DFT results

Within EAM (force field), TiCo2Ta (space group P4/mmm) is found to have a volume of 14.1 Å^3/atom. ordered W0.75Mo0.25S2 (space group P-6m2) (+1.2% shear strain between [0001] and [11-20]) was studied in rVV10, where its strain-induced change in total energy equals 0.120 meV/atom and its tangential stress equals 0.169 GPa. Within revPBE, a 2D sheet of MoReS2Se2 (+1.6% biaxial strain in its plane) is found to have an E_vac − EF of 4.22 eV. ordered Sn0.5Ge0.5S (space group Pmn2_1) was studied in PBE0@PBE, where its computed minimum direct energy gap equals 2.182 eV. Within EDIP (force field), Si-XII (at 2.5 GPa) (remark: doubtful: it relaxed to a cell whose proportions differ from the given one's by over 8%) is found to have a frequency of the lowest Γ-point optical mode (negative values denote imaginary frequencies) of -56.79 1/cm. NiAuIn (space group P6_3/mmc) was studied in PBE, where its DOS within ~0.2 eV of EF equals 0.561 states/eV per atom. Within PBE, Mo3CrN4 (space group P2/m) (+2% biaxial strain in the (001) plane) (remark: doubtful) is found to have a volume of 9.9 Å^3/atom. AgTl4 (space group Im-3m) (at 2 GPa) was studied in MACE-MPA-0 (machine-learned potential), where its volume equals 30.6 Å^3/atom.